{"formula": "Ga2CoZr", "sg": "Cmcm, no. 63", "case": "(010) surface, t_film = 9.4 Å", "xc": "PBEsol", "surface formation energy [J/m²]": 1.84}
{"formula": "Y6AsN2S2", "sg": "C2/m", "case": "(110) surface, 15.9 Å film", "xc": "HSE06", "electronic DOS in a window of about ±0.2 eV centered on the Fermi energy [states/eV per atom]": 0.319}
{"formula": "Cu4Pt5Mo", "sg": "P4/mmm, no. 123", "case": "(110) surface, t_film = 5.8 Å", "xc": "vdW-DF2", "WF [eV]": 5.53}
{"formula": "AgPd5", "sg": "P4/mmm, no. 123", "xc": "r2SCAN", "mean atomic volume [Å3/atom]": 15.3}
{"formula": "Ag2SnSe3", "sg": "Cmc21", "case": "(010) surface, 11.0 Å film", "xc": "PBEsol", "electron affinity [eV]": 4.91}
{"formula": "In6TeS2Se3", "sg": "Cm, no. 8", "xc": "r²SCAN+D3(BJ)", "lattice parameter a [Å]": 17.12, "length of lattice vector b [Å]": 4.029, "c-axis lattice parameter [Å]": 12.73, "volumetric mass density [g/cm^3]": 5.202, "average nearest-neighbor distance [Å]": 2.603, "angle between the a and c axes of the conventional cell [degrees]": 125.7}
{"formula": "Mg3Ca", "sg": "P63/mmc, no. 194", "case": "(10-10) surface, t_film = 11.7 Å", "xc": "HSE06", "WF [eV]": 2.93}
{"formula": "AlCrTaC", "sg": "P-6m2, no. 187", "case": "(11-20) surface, t_film = 7.4 Å", "xc": "PBEsol", "remark": "doubtful", "electronic DOS in a window of about ±0.2 eV centered on the Fermi energy [states/eV per atom]": 0.671, "spin polarization P close to the Fermi level [%]": 0.44, "highest spin magnetic moment among all atomic sites [μB]": 1.567}
{"formula": "In4RhSc5", "sg": "P4/mmm, no. 123", "xc": "LDA", "remark": "doubtful: it includes the strain energy of another functional's geometry", "formation energy per atom [eV atom⁻¹]": -0.62}
{"formula": "AgMg5CaSr", "sg": "Pm, no. 6", "xc": "r2SCAN", "volumetric mass density [g/cm^3]": 2.748, "average nearest-neighbor distance [Å]": 3.009, "lattice parameter a [Å]": 5.854, "length of lattice vector b [Å]": 5.136, "c-axis lattice parameter [Å]": 7.221, "angle between the a and c axes of the conventional cell [degrees]": 96.31}
{"formula": "pyrochlore lutetium stannate", "xc": "HSE06", "calculated widest DOS gap near the Fermi level EF [eV]": 4.379, "calculated HOMO-LUMO gap [eV]": 4.379}
{"formula": "Ba2Se3", "sg": "I41md, no. 109", "case": "(110) surface, t_film = 12.8 Å", "xc": "rev-vdW-DF2", "remark": "doubtful: it includes the strain energy of another functional's geometry", "surface formation energy [J/m²]": 0.48}
{"formula": "Ti2Au2AlTl", "sg": "P-4m2", "xc": "r²SCAN+D3(BJ)-ATM", "enthalpy of mixing ΔH_mix from the F-43m end members TiAuAl and TiAuTl [meV per atom]": -5.352}
{"formula": "WTaN", "sg": "P4/nmm, no. 129", "case": "Zr_Ta center, 1 out of 8", "xc": "r²SCAN+SOC", "electronic DOS in a window of about ±0.4 eV centered on the Fermi energy [states/eV per atom]": 0.252}
{"formula": "MgSc2Ni", "sg": "P4/mmm", "xc": "LDA", "electronic DOS in a window of about ±0.2 eV centered on the Fermi energy [states/eV per atom]": 0.800, "avg. Fermi velocity vF [10⁵ m/s]": 3.267}
{"formula": "NbSc2B6", "sg": "P6/mmm, no. 191", "case": "C_B center, doped with 5.56% carbon", "xc": "r2SCAN", "lattice parameter a [Å]": 5.355, "c-axis lattice parameter [Å]": 3.458, "average nearest-neighbor distance at the 3-coordinate dopant site [Å]": 1.736, "relative change in volume per atom [%]": -1.077}
{"formula": "Li2AgAsS4", "sg": "I-42m", "case": "(100) surface, 8.3 Å film", "xc": "HSE06", "electron affinity [eV]": 4.51}
{"formula": "Zn9Cu3Mg", "sg": "P-1, no. 2", "case": "V_Cu× center (next to 2 Cu and 8 Zn), 26-atom supercell", "xc": "r2SCAN", "mean radial displacement of the defect's first coordination shell (positive outward) [Å]": -0.056, "maximum host-atom displacement [Å]": 0.134}
{"formula": "Ga2AgAsSe2", "sg": "I-4m2, no. 119", "case": "Zn_Ga center, 1 out of 10", "xc": "HSE06", "remark": "doubtful: it includes the strain energy of another functional's geometry", "ΔE_sub [eV]": 0.79}
{"formula": "double perovskite IrLaBa2O6", "sg": "R-3, no. 148", "case": "N_O center, 1 out of 18", "xc": "SevenNet-l3i5 (machine-learned potential)", "ΔE_sub [eV]": 3.75}
{"formula": "W3VSe8", "sg": "Pmm2, no. 25", "case": "Vac_W× center (site 3 of 3), 24-atom supercell", "xc": "r²SCAN+D3(BJ)", "remark": "doubtful: the cells may be in different spin or electronic states, so their differences needn't come from the stated change", "electronic DOS in a window of about ±0.4 eV centered on the Fermi energy [states/eV per atom]": 0.506}
{"formula": "CuYP", "sg": "I41md, no. 109", "case": "(110) surface, t_film = 4.1 Å", "xc": "mTASK", "WF [eV]": 2.59}
{"formula": "AgCsTeCl6", "sg": "P312, no. 149", "xc": "SevenNet-l3i5 (machine-learned potential)", "mean atomic volume [Å3/atom]": 37.0}
{"formula": "ReWS3Se", "sg": "Cm, no. 8", "case": "2D sheet, 2 layers thick", "xc": "rVV10", "remark": "doubtful", "WF [eV]": 4.24}
{"formula": "SnTi4Te8", "sg": "R-3m, no. 166", "case": "V_Ti× center (site 2 of 2), 26-atom supercell", "xc": "HSE06", "remark": "doubtful: the moment doesn't fit the electron count, so bands are partly filled on this k-mesh", "calculated HOMO-LUMO gap [eV]": 0.000, "cell spin magnetic moment [μB]": 1.5, "highest spin magnetic moment among all atomic sites [μB]": 0.865}
{"formula": "Ag3NO3Se", "sg": "R3c", "case": "Mn substituting for Ag, 1 in 12", "xc": "r2SCAN", "ΔE_sub [eV]": -1.43}
{"formula": "In2CdSiAs4", "sg": "I-42m, no. 121", "xc": "HSE06", "G_VRH [GPa]": 32.83, "E_VRH [GPa]": 83.36, "C11 [GPa]": 91.22, "C12 [GPa]": 43.24, "C13 [GPa]": 46.93, "C33 [GPa]": 85.78}
{"formula": "ZnPbSeTe", "sg": "P3m1, no. 156", "xc": "r²SCAN+D3(BJ)", "mean atomic volume [Å3/atom]": 31.4}
{"formula": "ZrSn3S6Se2", "sg": "P3m1", "case": "Sb substituting for Se (next to 3 Zr), 1 in 6", "xc": "r²SCAN+D3(BJ)", "ΔE_sub [eV]": 2.86}
{"formula": "Sn5Mg2", "sg": "P4/mbm, no. 127", "xc": "HSE06", "remark": "doubtful", "electronic DOS in a window of about ±0.4 eV centered on the Fermi energy [states/eV per atom]": 0.405}
{"formula": "TaSiC2", "sg": "Cm, no. 8", "case": "(010) surface, t_film = 8.1 Å", "xc": "r2SCAN", "WF [eV]": 4.00}
{"formula": "Ti2PdSi2", "sg": "P4/mbm", "case": "neutral Pd vacancy, 30-atom cell, from the pure elements", "xc": "HSE06", "remark": "doubtful: it includes the strain energy of another functional's geometry", "ΔEf [eV]": 3.57}